DFT results

Task: estimate the DD-r²SCAN result for the point defect Mo_Hf in monoclinic hafnia (total magnetization (μB): 1 for q = -3, 0 for q = -4, metastable minimum for q = -3) (remark: one charge is never the lowest (negative U); the host also self-traps holes; such values missed their lab check).
Answer: photon energy of vertical emission on hole capture at charge -4, if radiative 5.18 eV